Calculated properties

Calculations on CoCuAl in Imma with GGA-PBEsol yield a DOS within ~0.2 eV of EF of 0.594 states/eV per atom, a spin polarisation in the vicinity of the Fermi level of -24.83 % and a largest local spin magnetic moment μ_spin of 1.042 μB.
Calculations on body-centered cubic Au with SCAN yield a DOS within ~0.2 eV of EF of 0.282 states/eV per atom and a mean carrier speed at the Fermi energy of 14.29 10⁵ m/s.
Calculations on ilmenite-type BiAgO3 ((0001) plane strained biaxially by -2.4%, remaining dimensions unchanged) with GGA-PBEsol (remark: doubtful) yield a DOS within ~0.2 eV of EF of 0.229 states/eV per atom.
Calculations on tetragonal WTiTe8 in No. 89 (using the HfWTe8 cell parameters) with revPBE yield a DOS within ~0.2 eV of EF of 0.303 states/eV per atom.
Calculations on rock-salt SnSb in Fm-3m (-0.5% uniaxial strain along [001]) with SCAN yield a DOS within ~0.2 eV of EF of 0.434 states/eV per atom, a mean carrier speed at the Fermi energy of 14.18 10⁵ m/s, a strain-induced change in total energy of 0.340 meV per atom and a σ (uniaxial, tension positive) of -0.732 GPa.
Calculations on tetragonal CuZnO2 in No. 99 with LDA (remark: doubtful) yield a DOS within ~0.2 eV of EF of 0.233 states/eV per atom.
Calculations on CrMoN2 in P3m1 with BLYP yield a DOS within ~0.2 eV of EF of 0.537 states/eV per atom.
Calculations on monoclinic MoW2Si6 in No. 12 (-1.5% isotropic strain within the (001) plane) with GGA-PBE yield a DOS within ~0.2 eV of EF of 0.090 states/eV per atom, a strain-induced change in total energy of 10.22 meV per atom and an avg. in-plane stress (+ = tension) of -8.091 GPa.
With GGA-PBE, we obtain for trigonal Mn2PCl in No. 156 (remark: not the ground state) a DOS within ~0.2 eV of EF of 0.689 states/eV per atom, a mean carrier speed at the Fermi energy of 1.501 10⁵ m/s, a spin polarisation in the vicinity of the Fermi level of -71.69 % and a largest local spin magnetic moment μ_spin of 3.593 μB.
Calculations on monoclinic NiHf3Si4 in No. 6 (+2.25% isotropic strain within the (010) plane) with PW91+SOC yield a DOS within ~0.2 eV of EF of 0.519 states/eV per atom.
With GGA-PBEsol, we obtain for Ag2FBr in Amm2 (at 8 GPa) a DOS within ~0.2 eV of EF of 0.049 states/eV per atom.
Calculations on rhombohedral PbCdPt3Ca3 in No. 166 with GGA-PBEsol yield a DOS within ~0.2 eV of EF of 0.430 states/eV per atom.
With LDA, we obtain for NiAs-type ScTe a DOS within ~0.2 eV of EF of 0.786 states/eV per atom and a mean carrier speed at the Fermi energy of 3.365 10⁵ m/s.
With LDA, we obtain for orthorhombic InAlLa2GeSi in No. 44 (under uniaxial strain of -0.75% in the [100] direction) a DOS within ~0.2 eV of EF of 0.249 states/eV per atom.
With GGA-PBE, we obtain for RuSi2 in Fm-3m a DOS within ~0.2 eV of EF of 0.757 states/eV per atom and a mean carrier speed at the Fermi energy of 5.627 10⁵ m/s.
With r²SCAN, we obtain for hexagonal ordered Mo0.5W0.5N in No. 187 a DOS within ~0.2 eV of EF of 0.517 states/eV per atom.
With vdW-DF-cx, we obtain for tetragonal CdTlAg4La2 in No. 123 a DOS within ~0.2 eV of EF of 0.698 states/eV per atom.
With r2SCAN+rVV10, we obtain for rhombohedral SnMgS3 in No. 160 (using the MnSnS3 cell parameters) a DOS within ~0.2 eV of EF of 0.346 states/eV per atom.
With GGA-PBE, we obtain for CuZn4O5 in R3m a DOS within ~0.2 eV of EF of 0.331 states/eV per atom, a spin polarisation in the vicinity of the Fermi level of -37.76 % and a largest local spin magnetic moment μ_spin of 0.296 μB.
With GGA-PBEsol, we obtain for hexagonal close-packed Pd a DOS within ~0.2 eV of EF of 2.422 states/eV per atom.
With GGA-PBEsol, we obtain for Gd2CuO4 in I4/mmm (-1.5% uniaxial strain along [110]) (remark: doubtful) a DOS within ~0.2 eV of EF of 0.107 states/eV per atom and a spin polarisation in the vicinity of the Fermi level of 9.83 %.
With LDA, we obtain for CuZn3O4 in C2/m a DOS within ~0.2 eV of EF of 0.173 states/eV per atom, a spin polarisation in the vicinity of the Fermi level of 0.22 % and a largest local spin magnetic moment μ_spin of 0.489 μB.
Calculations on rhombohedral Ti2WZrC4 in No. 166 with LDA (VWN) yield a DOS within ~0.2 eV of EF of 0.286 states/eV per atom.
With r²SCAN, we obtain for tetragonal ordered Ta0.5Nb0.5Ir in No. 123 a DOS within ~0.2 eV of EF of 0.735 states/eV per atom.